Within r²SCAN, NbCoRuIn in F-43m, #216 is found to have a states at the Fermi level per eV per atom of its element (Nb 4d) of 0.53, a states at the Fermi level per eV per atom of its element (Co 3d) of 0.41, a states at the Fermi level per eV per atom of its element (Ru 4d) of 0.43, a states at the Fermi level per eV per atom of its element (In 5s) of 0.011 and a states at the Fermi level per eV per atom of its element (In 5p) of 0.20.
Within r²SCAN, Y3Ni5Si in Imma, #74 is found to have a states at the Fermi level per eV per atom of its element (Y 4d) of 0.56, a states at the Fermi level per eV per atom of its element (Ni 3d) of 0.43 and a states at the Fermi level per eV per atom of its element (Si 3p) of 0.41.
Within r²SCAN, Hf2RhGa2 in C2/m is found to have a states at the Fermi level per eV per atom of its element (Hf 5d) of 0.71, a states at the Fermi level per eV per atom of its element (Rh 4d) of 0.34, a states at the Fermi level per eV per atom of its element (Ga 4s) of 0.019 and a states at the Fermi level per eV per atom of its element (Ga 4p) of 0.22.
Ba4RhO2 in Cmcm, #63 was studied in r2SCAN+rVV10, where its states at the Fermi level per eV per atom of its element (Ba 5d) equals 0.48, its states at the Fermi level per eV per atom of its element (Rh 4d) equals 0.15 and its states at the Fermi level per eV per atom of its element (O 2p) equals 0.055.